DFT results

In experiments on S (Fddd) at ambient pressure, the band gap is 2.6 eV (300 K). We ran optB88-vdW on sulphur (I4/mmm, No. 139) (at p = 3 GPa) and found that its calculated band gap is 0.00 eV.

When TiGa2 (Cmmm) is calculated with SevenNet-0 (machine-learned potential), the lowest optical phonon at the zone centre (negative if imaginary) is 95.71 cm⁻¹.